First-principles data

Calculations on Tl3TaTe4 (space group I-43m) with SOGGA11 yield a conduction-band effective mass of 1.88 m₀.
Calculations on Ba6SnS8 (space group Fm-3m) with HSE06 hybrid DFT yield a conduction-band effective mass of 0.42 m₀.
With PBEsol+SOC, we obtain for AcRhH6 (space group R-3m) a conduction-band effective mass of 0.48 m₀.
Calculations on Li2PbSe2 (space group P-3m1) with r2SCAN meta-GGA yield a conduction-band effective mass of 0.27 m₀.
Calculations on Be2Sn2P3As (space group C2) with mBJ yield a conduction-band effective mass of 0.36 m₀.
With DFT (PBEsol), we obtain for Cs2AlF5 (space group P4/mmm) a conduction-band effective mass of 0.61 m₀.
With SOGGA, we obtain for Ca4TeO3 (space group Pm-3m) a conduction-band effective mass of 0.44 m₀.
With DFT (PBEsol), we obtain for GaPOS3 (space group P1) (remark: doubtful) a conduction-band effective mass of 0.80 m₀.
Calculations on Ag2CaGeCl6 (space group R3) with DFT-LDA yield a conduction-band effective mass of 1.20 m₀.
With r2SCAN+D3(BJ), we obtain for Ga4InN5 (space group Immm) a conduction-band effective mass of 0.28 m₀.
Calculations on Cd2Zn5S5Te2 (space group R3m) with HSE06 hybrid DFT yield a conduction-band effective mass of 0.18 m₀.
Calculations on Ga3Al2BN6 (space group P3m1) with DFT (PBEsol) yield a conduction-band effective mass of 0.28 m₀.
With GAM, we obtain for Li2TlPO4 (space group I-42m) a conduction-band effective mass of 0.71 m₀.
Calculations on Fr2CdH4 (space group I4/mmm) with SOGGA yield a conduction-band effective mass of 0.28 m₀.
Calculations on In2Sb2Te3Se3 (space group Pm) with HISS yield a conduction-band effective mass of 0.18 m₀.
Calculations on MgHgS2 (space group R-3m) with DFT (PBEsol) (remark: doubtful) yield a conduction-band effective mass of 0.27 m₀.
Calculations on Sc4InN5 (space group Immm) with r2SCAN meta-GGA yield a conduction-band effective mass of 0.34 m₀.
With HSE06 hybrid DFT, we obtain for MgCd2STe2 (space group P3m1) a conduction-band effective mass of 0.16 m₀.
Calculations on Na4Ag2PSb (space group Amm2) with r2SCAN+SOC (remark: doubtful) yield a conduction-band effective mass of 0.31 m₀.
With r2SCAN meta-GGA, we obtain for Ca2SeF2 (space group I4/mmm) (remark: doubtful) a conduction-band effective mass of 0.59 m₀.
Calculations on LiAg2SbS4 (space group I-4) with r2SCAN meta-GGA yield a conduction-band effective mass of 0.25 m₀.
Calculations on Rb2CdF4 (space group I4/mmm) with MGGAC yield a conduction-band effective mass of 0.53 m₀.
Calculations on Al2Ge2O7 (space group C2/m) with DFT (PBEsol) yield a conduction-band effective mass of 0.34 m₀.
With AK13, we obtain for BaCuBiTe3 (space group P21/m) a conduction-band effective mass of 0.41 m₀.